Relaxed structures from a DFT study of Nb at the Σ5 (310)[001] symmetric tilt grain boundary in fcc Ir

They can include metastable forms and reference structures, such as a clean host or a free molecule. Learned potentials proposed many of the starting structures, and made any amorphous part.

A periodic cell (Ir175Nb), relaxed in r2SCAN with the first 24 atoms held:
176
Lattice="7.69 6.0794 0 -7.69 6.0794 0 0 0 27.5599" pbc="T T T"
Ir -0.961 2.527 0.591
Ir 2.884 2.526 0.591
Ir -0.961 8.606 0.591
Ir 2.884 8.606 0.591
Ir -6.729 6.672 1.089
Ir -2.884 6.672 1.089
Ir 0.961 6.672 1.089
Ir 4.806 6.672 1.089
Ir -4.806 4.866 1.811
Ir -0.961 4.866 1.811
Ir 2.884 4.866 1.811
Ir -0.961 10.945 1.811
Ir -0.961 1.826 25.749
Ir -4.806 7.905 25.749
Ir -0.961 7.905 25.749
Ir 2.884 7.905 25.749
Ir -2.884 3.633 26.471
Ir 0.961 3.632 26.471
Ir -2.884 9.712 26.471
Ir 0.961 9.712 26.471
Ir -4.806 5.566 26.968
Ir -0.961 5.566 26.968
Ir 2.884 5.566 26.968
Ir 6.729 5.566 26.968
Ir -2.882 3.011 2.315
Ir 0.961 3.01 2.315
Ir -2.883 9.092 2.313
Ir 0.962 9.091 2.313
Ir -0.962 1.212 2.92
Ir -4.805 7.296 2.912
Ir -0.961 7.295 2.913
Ir 2.883 7.295 2.912
Ir -6.728 5.439 3.538
Ir -2.885 5.439 3.539
Ir 0.96 5.44 3.539
Ir 4.803 5.439 3.539
Ir -0.964 3.626 4.185
Ir 2.881 3.625 4.182
Ir -0.963 9.706 4.186
Ir 2.882 9.704 4.182
Ir 0.962 1.811 4.754
Ir -2.883 7.89 4.754
Ir 0.958 7.89 4.754
Ir 4.803 7.891 4.754
Ir -4.806 6.056 5.355
Ir -0.962 6.055 5.355
Ir 2.881 6.055 5.355
Ir 6.728 6.055 5.365
Ir -2.887 4.237 5.975
Ir 0.96 4.236 5.975
Ir 4.805 4.235 5.976
Ir 0.958 10.315 5.976
Ir -0.963 2.394 6.599
Ir 2.889 2.396 6.596
Ir -0.963 8.469 6.605
Ir 2.876 8.475 6.595
Ir -6.723 6.678 7.173
Ir -2.884 6.675 7.178
Ir 0.958 6.675 7.177
Ir 4.796 6.678 7.173
Ir -4.81 4.827 7.801
Ir -0.963 4.83 7.801
Ir 2.884 4.827 7.801
Ir -0.963 10.918 7.781
Ir -2.891 3.012 8.41
Ir 0.962 3.012 8.41
Ir -2.88 9.088 8.428
Ir 0.951 9.088 8.428
Ir -0.964 1.173 9.017
Ir -4.816 7.257 9.005
Ir -0.964 7.264 9.034
Ir 2.888 7.258 9.005
Ir -6.742 5.432 9.583
Ir -2.88 5.449 9.592
Ir 0.953 5.449 9.592
Ir 4.815 5.433 9.584
Ir -0.964 3.586 10.216
Ir 2.888 3.626 10.231
Ir 2.875 9.705 10.231
Ir -0.963 9.697 10.286
Ir 0.965 1.763 10.859
Ir 4.796 7.843 10.859
Ir -2.858 7.858 10.903
Ir 0.928 7.858 10.903
Ir -4.809 6.068 11.428
Ir 2.877 6.068 11.429
Ir 6.724 6.048 11.465
Ir -0.965 6.055 11.455
Ir -2.885 4.192 11.938
Ir 0.953 4.192 11.938
Ir 4.79 4.219 11.961
Ir 0.97 10.298 11.963
Ir -0.965 2.406 12.685
Ir 2.89 2.409 12.698
Ir 2.871 8.487 12.698
Nb -0.969 8.376 12.968
Ir -2.937 6.492 13.185
Ir 1.006 6.493 13.185
Ir -6.723 6.56 13.188
Ir 4.794 6.557 13.188
Ir -2.883 3.586 14.363
Ir 0.959 3.586 14.363
Ir -2.943 9.709 14.382
Ir 1.017 9.706 14.382
Ir -4.797 5.534 14.907
Ir -0.964 5.52 14.866
Ir 2.867 5.535 14.908
Ir 6.727 5.514 14.867
Ir 0.959 1.244 15.588
Ir -2.885 7.338 15.567
Ir 0.956 7.337 15.568
Ir 4.801 7.324 15.587
Ir -0.965 9.176 16.037
Ir -0.964 3.094 16.092
Ir 2.866 3.095 16.109
Ir 2.895 9.175 16.11
Ir -2.881 4.893 16.698
Ir 0.951 4.892 16.698
Ir 4.805 4.892 16.711
Ir 0.956 10.972 16.71
Ir -4.805 6.743 17.322
Ir -0.964 6.747 17.313
Ir 2.877 6.742 17.321
Ir 6.726 6.735 17.321
Ir -2.881 2.471 17.969
Ir 0.957 2.471 17.97
Ir -2.879 8.554 17.959
Ir 0.955 8.554 17.959
Ir -4.808 4.282 18.538
Ir -0.963 4.282 18.534
Ir 2.881 4.282 18.539
Ir -0.964 10.363 18.541
Ir -6.73 6.113 19.146
Ir -2.884 6.113 19.136
Ir 0.956 6.113 19.136
Ir 4.803 6.114 19.147
Ir -0.962 1.844 19.759
Ir -4.804 7.926 19.759
Ir -0.962 7.926 19.753
Ir 2.88 7.926 19.759
Ir -2.887 3.683 20.386
Ir 0.96 3.683 20.387
Ir -2.886 9.763 20.384
Ir 0.959 9.763 20.384
Ir -4.806 5.478 20.956
Ir -0.962 5.477 20.955
Ir 2.881 5.478 20.956
Ir 6.728 5.479 20.96
Ir 0.962 1.239 21.584
Ir -2.884 7.316 21.581
Ir 0.959 7.316 21.581
Ir 4.802 7.319 21.584
Ir -0.961 3.05 22.201
Ir 2.885 3.051 22.204
Ir -0.961 9.129 22.2
Ir 2.884 9.13 22.204
Ir -2.884 4.878 22.805
Ir 0.961 4.878 22.805
Ir 4.805 4.878 22.805
Ir 0.962 10.958 22.805
Ir -4.807 6.689 23.373
Ir -0.963 6.689 23.372
Ir 2.881 6.689 23.373
Ir 6.727 6.688 23.37
Ir -2.883 2.419 24.022
Ir 0.96 2.419 24.022
Ir -2.884 8.499 24.021
Ir 0.961 8.498 24.021
Ir -4.805 4.268 24.646
Ir -0.961 4.269 24.646
Ir 2.884 4.268 24.646
Ir -0.96 10.348 24.646
Ir -6.728 6.062 25.245
Ir -2.883 6.062 25.245
Ir 0.962 6.062 25.245
Ir 4.807 6.061 25.245

A periodic cell (Ir175Nb), relaxed in r2SCAN with the first 24 atoms held:
176
Lattice="7.69 6.0794 0 -7.69 6.0794 0 0 0 27.5599" pbc="T T T"
Ir -0.961 2.527 0.591
Ir 2.884 2.526 0.591
Ir -0.961 8.606 0.591
Ir 2.884 8.606 0.591
Ir -6.729 6.672 1.089
Ir -2.884 6.672 1.089
Ir 0.961 6.672 1.089
Ir 4.806 6.672 1.089
Ir -4.806 4.866 1.811
Ir -0.961 4.866 1.811
Ir 2.884 4.866 1.811
Ir -0.961 10.945 1.811
Ir -0.961 1.826 25.749
Ir -4.806 7.905 25.749
Ir -0.961 7.905 25.749
Ir 2.884 7.905 25.749
Ir -2.884 3.633 26.471
Ir 0.961 3.632 26.471
Ir -2.884 9.712 26.471
Ir 0.961 9.712 26.471
Ir -4.806 5.566 26.968
Ir -0.961 5.566 26.968
Ir 2.884 5.566 26.968
Ir 6.729 5.566 26.968
Ir -2.882 3.018 2.314
Ir 0.961 3.018 2.314
Ir -2.883 9.098 2.314
Ir 0.962 9.098 2.314
Ir -0.961 1.223 2.917
Ir -4.806 7.303 2.912
Ir -0.961 7.301 2.914
Ir 2.883 7.303 2.912
Ir -2.886 5.45 3.539
Ir -6.731 5.45 3.538
Ir 0.96 5.45 3.539
Ir 4.805 5.451 3.537
Ir -0.963 3.639 4.185
Ir 2.883 3.639 4.182
Ir -0.963 9.716 4.188
Ir 2.88 9.718 4.182
Ir 0.967 1.828 4.758
Ir -2.885 7.907 4.758
Ir 0.961 7.906 4.757
Ir 4.798 7.907 4.759
Ir 6.727 6.086 5.336
Ir -4.809 6.069 5.36
Ir -0.962 6.077 5.359
Ir 2.885 6.07 5.36
Ir -2.886 4.257 5.973
Ir 0.96 4.258 5.974
Ir 4.807 4.258 5.98
Ir 0.957 10.338 5.981
Ir -0.963 2.412 6.602
Ir 2.869 2.415 6.586
Ir -0.962 8.501 6.609
Ir 2.896 8.494 6.585
Ir -6.731 6.696 7.177
Ir -2.884 6.702 7.177
Ir 0.957 6.702 7.177
Ir 4.804 6.696 7.178
Ir -0.963 4.837 7.792
Ir -4.811 4.865 7.805
Ir 2.884 4.865 7.805
Ir -0.963 10.931 7.799
Ir -2.89 3.041 8.421
Ir 0.961 3.04 8.421
Ir -2.889 9.123 8.421
Ir 0.96 9.122 8.422
Ir -0.964 1.206 9.023
Ir -4.787 7.309 9.02
Ir -0.964 7.297 9.027
Ir 2.86 7.308 9.02
Ir -6.744 5.476 9.592
Ir -2.888 5.484 9.592
Ir 0.962 5.483 9.592
Ir 4.819 5.476 9.592
Ir -0.963 3.666 10.241
Ir 2.886 3.669 10.235
Ir 2.877 9.749 10.235
Nb -0.964 9.739 10.337
Ir 0.957 1.816 10.867
Ir -2.885 7.9 10.87
Ir 0.955 7.9 10.87
Ir 4.805 7.895 10.867
Ir -4.832 6.091 11.471
Ir -0.966 6.106 11.47
Ir 2.901 6.091 11.471
Ir 6.725 6.128 11.452
Ir -2.893 4.255 11.963
Ir 0.961 4.256 11.963
Ir 4.754 4.265 11.993
Ir 1.005 10.343 11.993
Ir 2.874 2.434 12.69
Ir -0.965 2.508 12.724
Ir -0.965 8.489 12.734
Ir 2.887 8.512 12.69
Ir -6.739 6.606 13.195
Ir -2.902 6.578 13.192
Ir 0.973 6.579 13.191
Ir 4.811 6.605 13.195
Ir -2.886 3.551 14.374
Ir 0.962 3.55 14.374
Ir -2.884 9.619 14.385
Ir 0.959 9.62 14.386
Ir -4.812 5.475 14.872
Ir -0.964 5.479 14.87
Ir 2.884 5.474 14.872
Ir 6.726 5.477 14.874
Ir 0.954 1.207 15.597
Ir -2.889 7.282 15.593
Ir 0.959 7.282 15.593
Ir 4.806 7.287 15.596
Ir -0.964 3.055 16.098
Ir 2.879 3.054 16.099
Ir -0.964 9.133 16.102
Ir 2.882 9.134 16.099
Ir -2.888 4.849 16.697
Ir 0.959 4.849 16.697
Ir 4.804 4.85 16.697
Ir 0.957 10.929 16.698
Ir -4.809 6.702 17.323
Ir -0.963 6.7 17.322
Ir 2.882 6.702 17.323
Ir 6.726 6.702 17.324
Ir -2.884 2.435 17.972
Ir 0.96 2.435 17.972
Ir -2.884 8.514 17.971
Ir 0.961 8.514 17.971
Ir -4.808 4.247 18.538
Ir -0.964 4.248 18.538
Ir 2.881 4.247 18.538
Ir -0.964 10.327 18.54
Ir -6.731 6.079 19.143
Ir -2.887 6.079 19.141
Ir 0.959 6.079 19.141
Ir 4.803 6.078 19.142
Ir -0.962 1.814 19.761
Ir -4.808 7.894 19.76
Ir -0.962 7.893 19.759
Ir 2.883 7.894 19.76
Ir -2.885 3.657 20.387
Ir 0.959 3.657 20.387
Ir -2.885 9.736 20.387
Ir 0.96 9.736 20.387
Ir -4.807 5.452 20.958
Ir -0.962 5.452 20.957
Ir 2.883 5.452 20.958
Ir 6.728 5.452 20.959
Ir 0.96 1.215 21.584
Ir -2.885 7.295 21.584
Ir 0.959 7.294 21.584
Ir 4.805 7.294 21.584
Ir -0.961 3.03 22.203
Ir 2.884 3.03 22.203
Ir -0.961 9.11 22.203
Ir 2.884 9.11 22.203
Ir -2.884 4.862 22.806
Ir 0.961 4.862 22.806
Ir 4.805 4.861 22.806
Ir 0.961 10.941 22.806
Ir -4.808 6.675 23.374
Ir -0.963 6.674 23.374
Ir 2.882 6.675 23.374
Ir 6.727 6.674 23.374
Ir -2.884 2.407 24.021
Ir 0.961 2.407 24.021
Ir -2.884 8.487 24.021
Ir 0.961 8.487 24.021
Ir -4.806 4.261 24.646
Ir -0.96 4.26 24.646
Ir 2.885 4.261 24.646
Ir -0.96 10.34 24.647
Ir -6.728 6.056 25.246
Ir -2.883 6.055 25.245
Ir 0.962 6.055 25.245
Ir 4.807 6.056 25.245

A periodic cell (Ir175Nb), relaxed in r2SCAN with the first 24 atoms held:
176
Lattice="7.69 6.0794 0 -7.69 6.0794 0 0 0 27.5599" pbc="T T T"
Ir -0.961 2.527 0.591
Ir 2.884 2.526 0.591
Ir -0.961 8.606 0.591
Ir 2.884 8.606 0.591
Ir -6.729 6.672 1.089
Ir -2.884 6.672 1.089
Ir 0.961 6.672 1.089
Ir 4.806 6.672 1.089
Ir -4.806 4.866 1.811
Ir -0.961 4.866 1.811
Ir 2.884 4.866 1.811
Ir -0.961 10.945 1.811
Ir -0.961 1.826 25.749
Ir -4.806 7.905 25.749
Ir -0.961 7.905 25.749
Ir 2.884 7.905 25.749
Ir -2.884 3.633 26.471
Ir 0.961 3.632 26.471
Ir -2.884 9.712 26.471
Ir 0.961 9.712 26.471
Ir -4.806 5.566 26.968
Ir -0.961 5.566 26.968
Ir 2.884 5.566 26.968
Ir 6.729 5.566 26.968
Ir -2.883 3.02 2.315
Ir 0.962 3.019 2.315
Ir -2.885 9.098 2.311
Ir 0.964 9.097 2.311
Ir -0.962 1.226 2.913
Ir -4.807 7.304 2.911
Ir -0.961 7.304 2.912
Ir 2.884 7.304 2.911
Ir -6.73 5.453 3.537
Ir -2.885 5.452 3.54
Ir 0.959 5.451 3.54
Ir 4.805 5.453 3.537
Ir -0.963 3.638 4.186
Ir 2.881 3.639 4.186
Ir -0.963 9.719 4.187
Ir 2.882 9.718 4.186
Ir 0.962 1.827 4.755
Ir -2.885 7.906 4.754
Ir 0.96 7.906 4.754
Ir 4.804 7.907 4.754
Ir -4.803 6.078 5.354
Ir -0.962 6.075 5.36
Ir 2.879 6.077 5.353
Ir 6.728 6.077 5.354
Ir -2.884 4.261 5.98
Ir 0.959 4.261 5.979
Ir 4.799 4.263 5.977
Ir 0.964 10.342 5.977
Ir -0.962 2.419 6.604
Ir 2.886 2.416 6.606
Ir -0.963 8.512 6.575
Ir 2.878 8.495 6.605
Ir -6.729 6.702 7.17
Ir -2.878 6.705 7.184
Ir 0.951 6.705 7.184
Ir 4.8 6.702 7.169
Ir -4.816 4.861 7.787
Ir -0.963 4.861 7.811
Ir 2.89 4.86 7.787
Ir -0.963 10.938 7.8
Ir -2.885 3.047 8.418
Ir 0.957 3.047 8.418
Ir -2.879 9.121 8.417
Ir 0.952 9.121 8.417
Ir -0.964 1.193 9.01
Ir -4.807 7.299 9.025
Ir 2.879 7.3 9.025
Ir -0.963 7.278 9.054
Ir -6.728 5.476 9.586
Ir -2.875 5.484 9.599
Ir 0.949 5.483 9.598
Ir 4.801 5.477 9.586
Ir -0.964 3.661 10.241
Ir 2.869 3.685 10.224
Ir -0.964 9.742 10.245
Ir 2.893 9.764 10.223
Ir 0.958 1.824 10.859
Ir -2.872 7.89 10.869
Ir 0.943 7.89 10.87
Ir 4.803 7.903 10.859
Ir -4.81 6.105 11.461
Ir 2.879 6.106 11.46
Ir 6.725 6.109 11.46
Nb -0.965 6.103 11.63
Ir -2.914 4.258 11.973
Ir 0.982 4.258 11.972
Ir 4.792 4.262 11.965
Ir 0.967 10.341 11.965
Ir 2.889 2.442 12.684
Ir -0.966 2.466 12.676
Ir 2.872 8.522 12.686
Ir -0.965 8.602 12.712
Ir -6.73 6.598 13.188
Ir -2.965 6.633 13.208
Ir 1.036 6.633 13.209
Ir 4.8 6.597 13.188
Ir -2.892 3.538 14.372
Ir 0.968 3.538 14.372
Ir -2.899 9.62 14.374
Ir 0.974 9.619 14.374
Ir -0.963 5.474 14.813
Ir -4.816 5.456 14.888
Ir 2.889 5.456 14.886
Ir 6.727 5.472 14.863
Ir 0.958 1.199 15.594
Ir -2.882 7.279 15.613
Ir 0.953 7.279 15.613
Ir 4.802 7.279 15.593
Ir 2.879 3.042 16.106
Ir -0.964 3.051 16.093
Ir -0.964 9.128 16.093
Ir 2.883 9.121 16.105
Ir -2.878 4.844 16.69
Ir 0.949 4.845 16.69
Ir 4.807 4.843 16.699
Ir 0.954 10.922 16.699
Ir -4.81 6.695 17.326
Ir -0.964 6.699 17.329
Ir 2.883 6.695 17.326
Ir 6.726 6.699 17.321
Ir -2.882 2.43 17.97
Ir 0.958 2.43 17.97
Ir -2.884 8.512 17.976
Ir 0.961 8.512 17.977
Ir -4.807 4.243 18.538
Ir -0.963 4.244 18.535
Ir 2.88 4.244 18.538
Ir -0.963 10.323 18.538
Ir -6.732 6.075 19.142
Ir -2.888 6.074 19.142
Ir 0.96 6.074 19.142
Ir 4.804 6.074 19.142
Ir -0.962 1.811 19.76
Ir -4.809 7.891 19.761
Ir -0.962 7.889 19.762
Ir 2.884 7.891 19.761
Ir -2.886 3.653 20.386
Ir 0.96 3.654 20.386
Ir -2.887 9.734 20.387
Ir 0.961 9.734 20.387
Ir -4.807 5.45 20.959
Ir -0.962 5.449 20.957
Ir 2.883 5.449 20.959
Ir 6.728 5.45 20.959
Ir 0.959 1.213 21.584
Ir -2.886 7.292 21.585
Ir 0.961 7.292 21.585
Ir 4.805 7.293 21.584
Ir -0.961 3.028 22.203
Ir 2.883 3.029 22.204
Ir -0.961 9.107 22.2
Ir 2.884 9.108 22.204
Ir -2.884 4.86 22.806
Ir 0.961 4.86 22.806
Ir 4.806 4.86 22.806
Ir 0.961 10.939 22.807
Ir -4.808 6.673 23.374
Ir -0.963 6.673 23.373
Ir 2.882 6.673 23.374
Ir 6.727 6.673 23.374
Ir -2.884 2.406 24.021
Ir 0.96 2.406 24.021
Ir -2.884 8.486 24.021
Ir 0.961 8.486 24.021
Ir -4.806 4.26 24.646
Ir -0.96 4.26 24.646
Ir 2.885 4.26 24.647
Ir -0.96 10.339 24.646
Ir -6.727 6.055 25.246
Ir -2.883 6.055 25.245
Ir 0.962 6.054 25.245
Ir 4.807 6.055 25.246

A periodic cell (Ir175Nb), relaxed in r2SCAN with the first 24 atoms held:
176
Lattice="7.69 6.0794 0 -7.69 6.0794 0 0 0 27.5599" pbc="T T T"
Ir -0.961 2.527 0.591
Ir 2.884 2.526 0.591
Ir -0.961 8.606 0.591
Ir 2.884 8.606 0.591
Ir -6.729 6.672 1.089
Ir -2.884 6.672 1.089
Ir 0.961 6.672 1.089
Ir 4.806 6.672 1.089
Ir -4.806 4.866 1.811
Ir -0.961 4.866 1.811
Ir 2.884 4.866 1.811
Ir -0.961 10.945 1.811
Ir -0.961 1.826 25.749
Ir -4.806 7.905 25.749
Ir -0.961 7.905 25.749
Ir 2.884 7.905 25.749
Ir -2.884 3.633 26.471
Ir 0.961 3.632 26.471
Ir -2.884 9.712 26.471
Ir 0.961 9.712 26.471
Ir -4.806 5.566 26.968
Ir -0.961 5.566 26.968
Ir 2.884 5.566 26.968
Ir 6.729 5.566 26.968
Ir -2.883 3.017 2.314
Ir 0.962 3.016 2.311
Ir -2.883 9.095 2.314
Ir 0.962 9.095 2.311
Ir -0.962 1.221 2.91
Ir -4.807 7.3 2.913
Ir -0.961 7.3 2.913
Ir 2.884 7.3 2.911
Ir -6.73 5.445 3.539
Ir -2.885 5.443 3.539
Ir 0.959 5.445 3.539
Ir 4.804 5.449 3.542
Ir -0.963 3.632 4.185
Ir 2.882 3.631 4.183
Ir -0.964 9.711 4.184
Ir 2.882 9.712 4.185
Ir 0.962 1.82 4.751
Ir -2.885 7.896 4.755
Ir 0.958 7.899 4.75
Ir 4.805 7.9 4.752
Ir -4.808 6.067 5.359
Ir -0.961 6.067 5.358
Ir 2.88 6.066 5.355
Ir 6.73 6.066 5.356
Ir 0.962 4.244 5.976
Ir -2.885 4.251 5.978
Ir 4.804 4.26 5.958
Ir 0.957 10.323 5.976
Ir -0.963 2.409 6.601
Ir 2.882 2.405 6.603
Ir -0.963 8.485 6.603
Ir 2.882 8.488 6.6
Ir -6.748 6.684 7.153
Ir -2.885 6.69 7.177
Ir 0.977 6.684 7.154
Ir 4.804 6.688 7.172
Ir -4.806 4.847 7.801
Ir -0.965 4.848 7.801
Ir 2.881 4.844 7.802
Ir -0.962 10.923 7.802
Ir -2.886 3.009 8.409
Ir 0.961 3.035 8.42
Ir -2.887 9.103 8.412
Ir 0.956 9.115 8.421
Ir -0.958 1.193 9.023
Ir -4.806 7.28 9.027
Ir -0.966 7.28 9.029
Ir 2.874 7.273 9.022
Ir -6.715 5.478 9.583
Ir -2.886 5.473 9.597
Ir 0.944 5.478 9.583
Ir 4.804 5.458 9.586
Ir -0.956 3.648 10.236
Ir 2.896 3.647 10.244
Ir -0.978 9.727 10.244
Ir 2.873 9.727 10.236
Ir 0.965 1.794 10.867
Nb -2.887 7.881 10.907
Ir 0.95 7.874 10.866
Ir 4.803 7.88 10.863
Ir -4.808 6.079 11.464
Ir -0.968 6.078 11.465
Ir 2.883 6.087 11.46
Ir 6.722 6.086 11.459
Ir -2.889 4.233 11.954
Ir 0.984 4.225 11.972
Ir 4.802 4.268 11.968
Ir 0.929 10.303 11.973
Ir -0.957 2.44 12.689
Ir 2.875 2.401 12.701
Ir -0.959 8.48 12.703
Ir 2.872 8.519 12.688
Ir -2.887 6.528 13.215
Ir -6.742 6.563 13.189
Ir 0.969 6.562 13.189
Ir 4.803 6.609 13.201
Ir -2.884 3.57 14.368
Ir 0.939 3.585 14.381
Ir -2.885 9.647 14.367
Ir 0.981 9.665 14.381
Ir -4.813 5.5 14.885
Ir -0.96 5.501 14.884
Ir 2.883 5.503 14.875
Ir 6.723 5.502 14.875
Ir 0.956 1.232 15.585
Ir -2.887 7.309 15.598
Ir 0.96 7.312 15.586
Ir 4.803 7.312 15.597
Ir -0.97 3.08 16.104
Ir 2.877 3.078 16.087
Ir -0.96 9.157 16.087
Ir 2.887 9.16 16.104
Ir -2.887 4.872 16.7
Ir 0.962 4.876 16.706
Ir 4.803 4.869 16.695
Ir 0.954 10.956 16.706
Ir -4.809 6.726 17.321
Ir -0.963 6.726 17.321
Ir 2.881 6.724 17.322
Ir 6.726 6.725 17.322
Ir -2.885 2.457 17.973
Ir 0.96 2.456 17.968
Ir -2.884 8.541 17.97
Ir 0.961 8.535 17.968
Ir -4.809 4.269 18.541
Ir -0.963 4.269 18.541
Ir 2.881 4.266 18.537
Ir -0.964 10.345 18.537
Ir -6.731 6.098 19.142
Ir -2.886 6.099 19.141
Ir 0.958 6.098 19.142
Ir 4.804 6.097 19.14
Ir -0.962 1.832 19.76
Ir -4.807 7.913 19.759
Ir -0.962 7.912 19.759
Ir 2.882 7.911 19.76
Ir -2.885 3.673 20.388
Ir 0.959 3.673 20.386
Ir -2.885 9.752 20.386
Ir 0.96 9.753 20.386
Ir -4.807 5.468 20.958
Ir -0.962 5.468 20.958
Ir 2.884 5.467 20.957
Ir 6.727 5.467 20.957
Ir 0.96 1.228 21.584
Ir -2.885 7.308 21.584
Ir 0.959 7.308 21.584
Ir 4.804 7.308 21.584
Ir -0.961 3.042 22.203
Ir 2.884 3.042 22.203
Ir -0.96 9.121 22.203
Ir 2.884 9.121 22.203
Ir -2.884 4.872 22.806
Ir 0.961 4.871 22.806
Ir 4.806 4.871 22.805
Ir 0.961 10.951 22.806
Ir -4.808 6.683 23.374
Ir -0.963 6.683 23.374
Ir 2.882 6.683 23.373
Ir 6.727 6.682 23.373
Ir -2.884 2.414 24.021
Ir 0.961 2.414 24.022
Ir -2.884 8.494 24.022
Ir 0.961 8.494 24.022
Ir -4.805 4.265 24.646
Ir -0.961 4.265 24.646
Ir 2.885 4.265 24.646
Ir -0.961 10.345 24.646
Ir -6.728 6.059 25.246
Ir -2.883 6.059 25.245
Ir 0.962 6.059 25.245
Ir 4.807 6.059 25.246

A periodic cell (Ir175Nb), relaxed in r2SCAN with the first 24 atoms held:
176
Lattice="7.69 6.0794 0 -7.69 6.0794 0 0 0 27.5599" pbc="T T T"
Ir -0.961 2.527 0.591
Ir 2.884 2.526 0.591
Ir -0.961 8.606 0.591
Ir 2.884 8.606 0.591
Ir -6.729 6.672 1.089
Ir -2.884 6.672 1.089
Ir 0.961 6.672 1.089
Ir 4.806 6.672 1.089
Ir -4.806 4.866 1.811
Ir -0.961 4.866 1.811
Ir 2.884 4.866 1.811
Ir -0.961 10.945 1.811
Ir -0.961 1.826 25.749
Ir -4.806 7.905 25.749
Ir -0.961 7.905 25.749
Ir 2.884 7.905 25.749
Ir -2.884 3.633 26.471
Ir 0.961 3.632 26.471
Ir -2.884 9.712 26.471
Ir 0.961 9.712 26.471
Ir -4.806 5.566 26.968
Ir -0.961 5.566 26.968
Ir 2.884 5.566 26.968
Ir 6.729 5.566 26.968
Ir -2.883 3.017 2.318
Ir 0.962 3.023 2.315
Ir -2.883 9.1 2.314
Ir 0.962 9.102 2.314
Ir -0.957 1.226 2.91
Ir -4.807 7.307 2.913
Ir -0.96 7.307 2.913
Ir 2.88 7.305 2.911
Ir -6.731 5.456 3.538
Ir -2.886 5.459 3.536
Ir 0.96 5.456 3.538
Ir 4.805 5.458 3.54
Ir -0.966 3.645 4.183
Ir 2.882 3.645 4.187
Ir -0.963 9.725 4.187
Ir 2.884 9.725 4.184
Ir 0.961 1.834 4.753
Ir -2.884 7.914 4.755
Ir 0.96 7.913 4.753
Ir 4.804 7.916 4.769
Ir -4.808 6.085 5.355
Ir -0.961 6.085 5.355
Ir 2.885 6.082 5.357
Ir 6.725 6.083 5.357
Ir -2.885 4.276 5.972
Ir 0.961 4.272 5.975
Ir 4.805 4.263 5.98
Ir 0.958 10.351 5.974
Ir -0.96 2.433 6.603
Ir 2.881 2.432 6.607
Ir -0.96 8.511 6.607
Ir 2.879 8.513 6.603
Ir -6.734 6.71 7.177
Ir -2.886 6.721 7.175
Ir 0.962 6.71 7.177
Ir 4.804 6.719 7.163
Ir -4.811 4.881 7.798
Ir -0.96 4.881 7.798
Ir 2.883 4.871 7.809
Ir -0.964 10.95 7.81
Ir -2.887 3.069 8.417
Ir 0.935 3.055 8.391
Ir -2.886 9.144 8.434
Ir 0.982 9.134 8.392
Ir -0.964 1.229 9.02
Ir -4.806 7.314 9.023
Ir -0.967 7.314 9.023
Ir 2.88 7.309 9.021
Ir -6.739 5.503 9.598
Ir -2.886 5.486 9.585
Ir 0.969 5.502 9.598
Ir 4.804 5.489 9.591
Ir -0.953 3.686 10.236
Ir 2.871 9.766 10.236
Ir 2.902 3.692 10.276
Ir -0.985 9.771 10.276
Ir 0.991 1.857 10.856
Ir -2.887 7.912 10.862
Ir 0.926 7.936 10.856
Ir 4.802 7.926 10.851
Ir -4.82 6.117 11.465
Ir -0.956 6.117 11.466
Ir 2.89 6.151 11.459
Ir 6.714 6.15 11.459
Ir -2.888 4.274 11.966
Ir 0.975 4.278 11.973
Ir 0.938 10.357 11.974
Nb 4.803 4.322 12.093
Ir 2.88 2.433 12.694
Ir -0.943 2.49 12.671
Ir -0.965 8.512 12.694
Ir 2.859 8.571 12.672
Ir -6.751 6.605 13.193
Ir -2.888 6.605 13.19
Ir 0.976 6.605 13.193
Ir 4.803 6.717 13.191
Ir -2.885 3.532 14.37
Ir 0.955 3.52 14.371
Ir -2.886 9.56 14.436
Ir 0.966 9.601 14.372
Ir 2.901 5.44 14.831
Ir 6.706 5.44 14.83
Ir -4.81 5.453 14.867
Ir -0.963 5.453 14.867
Ir 0.952 1.182 15.598
Ir -2.887 7.232 15.611
Ir 0.963 7.261 15.597
Ir 4.802 7.268 15.612
Ir -0.965 3.034 16.101
Ir 2.865 3.021 16.109
Ir -0.949 9.1 16.109
Ir 2.881 9.113 16.101
Ir -2.887 4.816 16.705
Ir 0.967 4.831 16.687
Ir 4.803 4.834 16.697
Ir 0.949 10.911 16.688
Ir -4.813 6.678 17.327
Ir -0.959 6.678 17.327
Ir 2.882 6.681 17.323
Ir 6.725 6.681 17.323
Ir -2.884 2.417 17.977
Ir 0.955 2.413 17.975
Ir -2.884 8.495 17.969
Ir 0.966 8.493 17.975
Ir -4.812 4.231 18.539
Ir -0.96 4.23 18.539
Ir 2.881 4.229 18.538
Ir -0.963 10.309 18.538
Ir -6.733 6.06 19.143
Ir -2.887 6.063 19.143
Ir 0.96 6.06 19.143
Ir 4.803 6.062 19.146
Ir -0.963 1.797 19.763
Ir -4.808 7.88 19.761
Ir -0.961 7.879 19.76
Ir 2.884 7.877 19.762
Ir -2.886 3.645 20.387
Ir 0.959 3.644 20.388
Ir -2.885 9.721 20.386
Ir 0.96 9.723 20.388
Ir -4.807 5.44 20.959
Ir -0.962 5.441 20.959
Ir 2.884 5.438 20.96
Ir 6.727 5.438 20.96
Ir 0.96 1.203 21.584
Ir -2.886 7.284 21.585
Ir 0.959 7.283 21.585
Ir 4.805 7.282 21.586
Ir -0.961 3.02 22.202
Ir 2.884 3.021 22.204
Ir -0.961 9.101 22.204
Ir 2.884 9.1 22.202
Ir -2.884 4.854 22.806
Ir 0.961 4.853 22.806
Ir 4.806 4.853 22.807
Ir 0.961 10.933 22.806
Ir -4.808 6.668 23.375
Ir -0.964 6.667 23.374
Ir 2.881 6.668 23.375
Ir 6.727 6.668 23.375
Ir -2.884 2.402 24.02
Ir 0.961 2.402 24.02
Ir -2.884 8.481 24.021
Ir 0.961 8.481 24.02
Ir -4.805 4.257 24.647
Ir -0.961 4.256 24.646
Ir 2.885 4.257 24.647
Ir -0.96 10.336 24.647
Ir -6.728 6.052 25.246
Ir -2.883 6.052 25.246
Ir 0.962 6.052 25.245
Ir 4.807 6.053 25.246
